C12H13NO5 (P-1); r2SCAN+rVV10; average Bader volume of C: 9.0 Å^3; average Bader volume of H: 5.4 Å^3; average Bader volume of O: 16.9 Å^3; average Bader volume of N: 11.0 Å^3
C12H15ClN2O5 (P-1); r2SCAN+rVV10 shifted to the HSE06 gap; RI (long-wavelength limit): 1.76; high-frequency dielectric constant: 3.10; 589 nm refractive index: 1.81; birefringence in the long-wavelength limit: 0.473; birefringence at 589 nm: 0.549; Abbe number V<sub>d</sub>: 20